First-principles data

A Ga-vacancy complex in Si (charge -1, spin 1, about C3v symmetry, nucleus: Si with 4 Si at 2.36 to 2.37 Å, 3.97 Å from the atom with the most spin, mean of 6 alike) was studied in PBEsol on HSE06 geometries, where its net spin on the atom (in its Voronoi cell) equals 0.030 electrons.